Q: What does OFR2 give for Au4In7Pd in P-43m, No. 215 (remark: doubtful: the cell and its end members may not have kept one structure)?
A: The energy of mixing from AuIn2 and AuPd2 in the Fm-3m structure is -42.47 meV/atom.

Q: What does OFR2 give for AuInPd in F-43m, No. 216 (remark: doubtful: the cell and its end members may not have kept one structure)?
A: The energy of mixing from AuIn2 and AuPd2 in the Fm-3m structure is -222.7 meV/atom.